Calculations on a polar Pca2_1 Hf₀.₅Zr₀.₅O₂(001) slab between the Ti faces of two TiN(111) electrodes shorted together (8 cation planes thick, ordered alloy, rock-salt TiN strained to fit the film, abrupt single-domain model, polarization counted from cubic fluorite) with TASK on r2SCAN+rVV10 geometries (remark: the same calculation in HSE06 missed its lab check; the film became distorted at an interface) yield an electron Schottky barrier height with polarization pointing toward the interface of 0.51 eV.
Calculations on the reaction S-S + CH3OH → S-OCH3 + H-S of one molecule with one S-S bond in GeS₂ glass (at one 2.06 Å bond picked for a low transition state, with the attacked S bonded to 1 S and 1 Ge, and the leaving S to 1 S and 1 Ge at an angle of 100° to the bond, at the transition state) with r2SCAN+rVV10 (remark: a learned potential made the glass; other bonds change too; the highest of 2 saddles; a higher saddle may lie on the way) yield a q_Bader(attacked S) of -0.30 e, a partial charge (Bader) on the leaving S of -0.24 e, a Bader charge of the oxygen from the molecule of -1.18 e and a Bader charge on the transferred H atom of 0.35 e.
Calculations on a C–B defect pair (C_{Si}–B_{Si}) in β-silicon nitride (net spin 0 μB at charge -1 and 1 μB at charge -2) with r2SCAN + one-dimensional multiphonon theory with HSE06 coupling (remark: the pair isn't bound at some charges; from an extrapolated curve; such values missed their lab check badly, and real capture can be far faster) yield a direct multiphonon electron capture cross-section at 300 K, charge state -1 of 1e-19 cm².
With r²SCAN, we obtain for hexagonal silicon carbide in P6₃mc (wurtzite structure, in tension along [10-10], other stresses relaxed) a strain perpendicular to both the pulling direction and [1̄21̄0] at 1% axial extension of -0.1 %, a strain perpendicular to both the pulling direction and [1̄21̄0] at 2.5% axial extension of -0.2 %, a strain perpendicular to both the pulling direction and [1̄21̄0] at 5% axial extension of -0.4 %, a strain perpendicular to both the pulling direction and [1̄21̄0] at 7.5% axial extension of -0.5 %, a strain perpendicular to both the pulling direction and [1̄21̄0] at 10% axial extension of -0.7 % and a strain perpendicular to both the pulling direction and [1̄21̄0] at 12.5% axial extension of -0.8 %.
Calculations on cleavage along the (110) plane of tetragonal zirconium trialuminide in I4/mmm (D023 structure, a cut that shares one atomic plane's atoms between the two sides, with Al outermost on both sides) with PBEsol on rescaled r2SCAN geometries (remark: not checked against measurements; may be of another magnetic state; this cut was chosen for its relaxed work, and a flat one may break fewer bonds) yield an ideal work of separation W_sep to create two unrelaxed surfaces of 3.96 J m⁻² and a maximum traction under rigid separation (estimated at the r2SCAN peak-traction opening) of 24.0 GPa.
With r2SCAN molecular dynamics, we obtain for the recoil ejection of O from the surface of rearranged form of amorphous Al2O3 with F (kick along the outward normal to the O atom, which has 3 O-Al bonds to the surface and lies 1.41 Å below the highest atom, 1.11 nm² cell at 0 K) (remark: not checked against measurements; a learned potential made the glass) an estimated residual outward kinetic energy of O after escape, for a recoil energy of 12.66 eV of 0.63 eV, an estimated residual outward kinetic energy of O after escape, for a recoil energy of 13.19 eV of 1.48 eV and an estimated residual outward kinetic energy of O after escape, for a recoil energy of 14.3 eV of 2.95 eV.
Calculations on the gas-phase dissociation MnCp(CO)2(NCMe)⁺ → MnCp(CO)(NCMe) + CO⁺ (NCMe: acetonitrile) with ωB97M-V//ωB97X-D3(BJ) (remark: not checked against measurements; the double hybrid and the other functionals disagree; a ground state's spin is unsure) yield an energy change on dissociation at 0 K of 9.70 eV.
Calculations on a surface N atom (bonded to H and 3 Ti, and to Al of the adsorbate; 0.2 Å above the adsorbate-free surface's top heavy atom) beside the adsorbed product of the step N-H* + AlCl3 → N-AlCl2* + HCl on TiN(111) with NH adsorbed at 100% of the lattice positions that the next N atoms would occupy (coverage 1.08 per nm²) with r2SCAN on r2SCAN+rVV10 geometries (remark: an idealized termination; the product may have lower forms) yield a ground-state q_Bader(N) of -1.73 e and a Bader atomic charge q(N) in the core-hole final state, hole charge counted of -1.46 e.
With ωB97X-D3(BJ), we obtain for the reactant complex of the gas-phase protolysis Ta(CH3)3Cl2 + CH3C(O)OH → Ta(CH3C(O)O)(CH3)2Cl2 + CH4 (singlet) a d(Ta–C) for the bond broken by the reaction of 2.17 Å, a MBO of the Ta–C bond that breaks in the reaction of 1.10, a d(H–O) for the bond broken by the reaction of 0.99 Å, a MBO of the H–O bond that breaks in the reaction of 0.90, a distance between the Ta and O atoms that become bonded in the reaction of 2.42 Å and a tantalum-oxygen bond order from Mayer analysis for the bond that the reaction forms of 0.25.
With r2SCAN+rVV10, we obtain for a bilayer of MoSiGeN4 (N-Ge-N-Mo-N-Si-N from the bottom) on WSi2N4 in AbBcBbA CaAbAaC stacking (sites lettered from the bottom, anions in capitals, strained to a common lattice) (remark: not checked against measurements) a relative stacking energy (reference: AbBcBbA BcCaCcB) of 4.19 meV per unit cell, an interlayer distance between facing atomic planes of 2.939 Å, a Δφ (electrostatic potential in vacuum, above minus below) of 480.5 mV, an interlayer shear mode (SM) frequency for rigid layers of 16.0 cm^-1, an interlayer breathing mode of rigid layers of 30.1 cm^-1 and a net electron gain of the top layer from the bottom layer of 1.87 ×10¹² cm⁻².
With RPBE//rev-vdW-DF2, we obtain for the surface step MoF₆* + H* → MoF₅* + HF* on the Si-terminated Mo₃Si(110) surface carrying 14.8 preadsorbed H per nm² (1.35 nm² cell) (remark: the layer rearranges into a higher form than its reference, and a lower one may exist) a barrier height from the separately adsorbed reactants of 2.09 eV and a change in transition-state energy from the clean surface, with both energies relative to the gas of 0.47 eV.
Calculations on Ni on S's site in free-standing monolayer 1T-SnS2 with HSE (remark: a further charge may be stable; a charge is only barely stable) yield a ground-state charge for electron chemical potential at midgap of 1 e, a most positive stable charge state of 2 e and a smallest stable q (signed) of -1 e.